First-principles data

When RuCl4* → RuCl3* + Cl* on Ru(0001) precovered with 7.9 CO/nm² (cell cross-section 1.02 nm^2) is calculated with rev-vdW-DF2, the r(Ru···Cl) of the scissile bond in the transition structure is 3.06 Å, the modulus of the imaginary harmonic frequency of the transition structure on a rigid slab is 102 cm⁻¹, the total net Bader charge of the adsorbed species in the TS geometry is -0.77 e and the ZPE correction to Ea,fwd is -0.02 eV.